formula  space group  system  method  strain along the (0001) plane normal [%]
PbSbAsO6  P-31c  +2.4% biaxial strain in the (0001) plane  PBEsol  -2.501